DFT results

Formula, System, Functional, Remark, Result
normal Ge-Si bond close to the Ge(001)/SiO2 interface, "site in the amorphous SiO2 film, 0.2 Å off interface 2, bonds to 2 germanium, 1 oxygen and 1 silicon", TASK, one site in one model; one charge is only metastable; includes a wider rearrangement of the stack; the defect moves or rebonds away from this site; a lower state of another sort isn't counted; not converged with the cell's size; the same calculation in HSE06 missed its lab check, transition level above valence band of Ge (+2/0) -0.70 eV
interstitial H near the interface of GeO2 on Ge(111), "2.2 Å into the amorphous GeO2 from interface 1, bonded to 1 O at charge +1, bonded to 1 O at charge -1", HSE06, "one site in one model; a metastable level; the H stays a proton, with its electrons on the stack's own atoms; this method missed its lab check", transition level above valence band of Ge (0/-1) 0.50 eV; transition level below conduction band of Ge (0/-1) 0.16 eV; transition level above valence band of amorphous GeO2 (0/-1) 3.86 eV; transition level below conduction band of amorphous GeO2 (0/-1) 1.32 eV